Calculated properties

Within r2SCAN+D3(BJ), monoclinic Mg1 S2 Se1 Te2 Zn4 (Cm) (remark: doubtful: it includes the strain energy of another functional's geometry) is found to have an energy of mixing from MgZn4Se3Te2 and MgZn4S3Te2 in the Cm structure of -5.918 meV/atom.